DFT results

Q: What does DD-PBE0 on HSE06 geometries give for the La–La complex (La(Hf)–La(Hf)) in monoclinic HfO2 [P2_1/c] (charge -1, spin 1/2, about C1 symmetry, nucleus: Hf with 7 O at 2.06 to 2.20 Å, 2.16 Å from the atom with the most spin) (remark: this charge is never the stable one)?
A: The net unpaired spin inside the atomic Voronoi polyhedron is -0.015 electrons.